Computed values

Task: estimate the r²SCAN result for substitutional W on the Si site at the C core of the basal 30° Shockley partial dislocation in silicon carbide [P6_3mc, No. 186] (4H polytype, Burgers vector 1/3⟨1-100⟩, line along ⟨11-20⟩, glide plane (0001), core structure: glide set, with its core atoms paired along the line, one defect per 12.3 Å of line).
Answer: distance between tungsten and its closest atom in the bulk, charge +1 1.98 Å, q_Löwdin(W), bulk, defect charge +1 1.18 e and m_Hirshfeld(W) in the bulk, q = +1 0.67 Bohr magnetons

Task: estimate the r²SCAN result for an extra W atom in hydrogenated amorphous silicon carbide (SiC:H) with 42% H (in the +2 charge state, mean over the most stable site of each cell) (remark: this method missed its lab check; the glass is a bond-switching model).
Answer: d_NN of W 1.75 Å

Q: What does r²SCAN give for W substituting for Hf at the I2 intrinsic stacking fault on (0001) in hafnium [P6_3/mmc, No. 194]?
A: The distance between tungsten and its closest atom, for W on the site nearest the fault plane is 3.067 Å, the nearest-neighbor distance of W far from the fault is 2.952 Å and the ΔV_rel at a site remote from the fault plane is -7.6 Å^3.

Q: What does r²SCAN give for tungsten interstitial at the 90° Shockley partial in silicon [Fd-3m, No. 227] (Burgers vector 1/6⟨112⟩, line along ⟨110⟩, glide plane (111), core structure: glide set, with the single-period reconstruction, one defect per 15.4 Å of line)?
A: The distance between tungsten and its closest atom in the bulk, charge 0 is 2.44 Å, the q_Löwdin(W), bulk, defect charge 0 is 0.04 e and the bulk defect relaxation volume (q = 0) is 2.5 Å^3.